Crystal; Method; Interface energy [J/m²]
interface between Lu5Si3 and diamond (110); r²SCAN; 3.37
interface between K and AlGaSb2 (001); r²SCAN; -0.58
interface between YAs and 6H-SiC (0001); r²SCAN; 2.02
PtTe2 on AlGaN2(0001); r²SCAN; 1.65
La5Si3 on Si(001), with segregated O; r²SCAN; -1.01
interface between MgAu and Si (111); r²SCAN; 0.70
interface between Hf2Si and Si (110), with B segregation; r²SCAN; 0.98
interface between Pd3Pb and β-Ga2O3 (001); r²SCAN; 1.80